First-principles data

Task: estimate the r2SCAN + T-matrix and Boltzmann transport result for V_O in MgO (magnesium oxide) (+2 charge state, 1 × 10²⁰ defects per cm³, excluding phonon scattering by free carriers) (remark: this method missed its lab check on dopants that give free carriers; the defect's scattering is probably a little low; a lower structure may have been missed; this charge state may not be the stable one).
Answer: lattice thermal conductivity κ_L at 200 K 63.6 W/(m·K), lattice thermal conductivity κ_L at 400 K 32.2 W/(m·K) and lattice thermal conductivity κ_L at 600 K 21.2 W/(m·K)

Task: estimate the PBEsol ΔSCF on r2SCAN+rVV10 geometries result for a C atom (in C4H13HfN2O; bonded to 3 H and N; C-N 1.45 Å) of the adsorbed product of the step O-Hf(C5H5)(NMe2)2* + H2O → O-Hf(NMe2)2(OH)* + CpH (earlier: HfCp(NMe2)3 binds at O-H and loses NMe2 as HNMe2) on α-cristobalite SiO2 (101) with silanol number α_OH = 4.9 nm⁻² (single silanols) (surface coverage 0.61 nm⁻²) (remark: its lab check passed, but had no case like this; the product may have lower forms).
Answer: C 1s binding energy (referenced to the vacuum level of the adsorbate-free surface, calibrated to one measured line) 291.51 eV

Task: estimate the r2SCAN with semicore states result for an In atom (bonded to 5 O at 2.11 to 2.35 Å) in melt-quenched amorphous InGaZnO4 (quench rate 3 K/ps) (non-defective cell, melt-quench realization 1) (remark: such values missed their lab check, which had only other elements; a learned potential made the glass).
Answer: ¹¹⁵In quadrupolar coupling constant C_Q -222 MHz

Q: What does scalar-relativistic PBE0 give for the isolated neutral V–Pd diatomic system (energy: CM frame, scattering: classical, potential: repulsive part, state: lowest found) (remark: not checked against measurements)?
A: The momentum-transfer cross section at 100 eV is 3.79 Å², the momentum-transfer cross section at 300 eV is 2.42 Å², the momentum-transfer cross section at 1000 eV is 1.37 Å² and the momentum-transfer cross section at 3000 eV is 0.712 Å².